| Crystal | System | Theory | Remark | Result |
|---|---|---|---|---|
| TiO₂ (amorphous, 4.1 OH/nm²) with the adsorbate from O-H* + Ru(PhEt)(Et-chd) → O-Ru(PhEt)(Et-chd·H)* | reaction Ru(PhEt)(Et-chd·H)* + H2 → Ru(Et-chd·H)(H2)* + PhEt (with the co-reactant's H-H bond parted), simulation cell cross-section 1.46 nm² | HSE06-D3(BJ)//r²SCAN+rVV10 | not checked against measurements; one patch of a glass that a learned potential made; the precursor's own reaction is doubtful | reaction energy to the fully separated products, referenced to the separated reactants 0.97 eV |
| β-Si3N4(10-10) with 4.5 NH2 and 4.5 NH per nm² | etch step (*N)3Si(NH2) + HF(g) → (*N)3SiF + NH3(g) (HF replacing NH2, with a neighbouring group of the surface as the proton's relay), 1.32 nm² cell | r²SCAN+rVV10 | the saddle covers only part of the step | ZPE correction to Ea (adsorbed state → TS) 0.07 eV; zero-point vibrational energy (ZPVE) contribution to the transition state energy relative to isolated reactants 0.13 eV |